DFT results

Sr6FeC2N7 (P21212, #18) (300 K) was studied in DFT-r2SCAN, where its median speed (heat carriers along the worst direction) equals 1.7 km/s and its median lifetime (heat carriers along the worst direction) equals 7.2 ps. ZnGe(PO4)2 (C2/m) (at 300 K) was studied in DFT-r2SCAN, where its median speed (heat carriers along the worst direction) equals 1.5 km/s and its median lifetime (heat carriers along the worst direction) equals 1.4 ps. Within r2SCAN+rVV10, ZrCl3 (C2/m) (at 300 K) is found to have a median speed (heat carriers along the best direction) of 1.9 km/s and a median lifetime (heat carriers along the best direction) of 9.7 ps. Within r2SCAN+rVV10, La2Cl5 (P21/m) (at 600 K) is found to have a median speed (heat carriers along the best direction) of 1.7 km/s and a median lifetime (heat carriers along the best direction) of 4.7 ps. Mn3Sr4O8Cl2 (I4/mmm, #139) (300 K) was studied in r2SCAN+U+rVV10, where its median speed (heat carriers along the best direction) equals 2.7 km/s and its median lifetime (heat carriers along the best direction) equals 6.1 ps. MgFeSiO4 (Pnma) (at 300 K) was studied in r2SCAN+U, where its median speed (heat carriers along the best direction) equals 3.0 km/s and its median lifetime (heat carriers along the best direction) equals 4.8 ps. Within r2SCAN+U, Ga2MnTeO8 (Cmmm, #65) (300 K) is found to have a median speed (heat carriers along the best direction) of 3.7 km/s and a median lifetime (heat carriers along the best direction) of 11 ps. La2O2Te (I4/mmm, #139) (600 K) was studied in DFT-r2SCAN, where its median speed (heat carriers along the worst direction) equals 1.8 km/s and its median lifetime (heat carriers along the worst direction) equals 9.4 ps. Within r2SCAN+U, MnSe2O6 (P21/c, #14) (300 K) is found to have a median speed (heat carriers along the worst direction) of 1.8 km/s and a median lifetime (heat carriers along the worst direction) of 27 ps. CdI2 (P-3m1, #164) (300 K) was studied in r2SCAN+rVV10, where its median speed (heat carriers along the worst direction) equals 0.99 km/s and its median lifetime (heat carriers along the worst direction) equals 42 ps. Within r2SCAN+rVV10, Sr3BaSb2O (I4mm, #107) (600 K) is found to have a median speed (heat carriers along the worst direction) of 1.8 km/s and a median lifetime (heat carriers along the worst direction) of 15 ps. WNi2Se4 (I-42m, #121) (600 K) was studied in r2SCAN+rVV10, where its median speed (heat carriers along the best direction) equals 1.2 km/s and its median lifetime (heat carriers along the best direction) equals 7.1 ps.